Computed values

Hf4SeS in P4mm by r2SCAN meta-GGA (remark: the magnetic order is undecided) -> largest atomic moment 0.17 μB, magnetisation 0.00 T, size of the spin polarisation at Fermi level 0.00 %, lead of parallel spins over the best other order -1 meV per magnetic atom
Cu4TiS4 in P-43m by r2SCAN+rVV10 -> density 4.68 g/cm³, energy above competing phases 8 meV/atom, cohesive energy 4.46 eV/atom
Mn2Co5Si12 in I4/mmm by r2SCAN meta-GGA -> formation energy -0.34 eV/atom
ditantalum pentoxide in Imma by r2SCAN+rVV10 -> bulk modulus 100 GPa